Calculated properties

Mg2NiO4 (Imma) | HSE06 | calculated smallest direct gap: 2.152 eV